formula & space group & system & functional & remark & peak thermoelectric power factor per relaxation time at room temperature [×10¹⁰ W/(m K² s)] & peak thermoelectric power factor per relaxation time at 600 K [×10¹⁰ W/(m K² s)] & peak thermoelectric power factor per relaxation time at 900 K [×10¹⁰ W/(m K² s)] \\
\hline
Sr2NH & R-3m & electrons & HSE06 + spin-orbit coupling & - & 11 & 30 & 52 \\
SrSnGeO$_5$ & C2/c & n-type carriers & HSE06 + spin-orbit coupling & - & 2.4 & 6.8 & 12 \\
ZnGa$_2$O$_4$ & Imma & positive charge carriers (holes) & HSE06 + spin-orbit coupling & - & 26 & 36 & 45 \\
CaRhF5 & C2/c & electrons & r²SCAN + spin-orbit coupling & The undoped crystal's own electrons and holes change the coefficient by 10 μV/K or more up to 10¹⁸ per cm³ at 900 K, and the second set's often at heavier doping and lower temperature too. Those values hang on the gap, and on giving electrons and holes the same relaxation time. r2SCAN usually makes a gap too narrow. HSE06 gives these bands a gap of 3.11 eV & 26 & 43 & 53 \\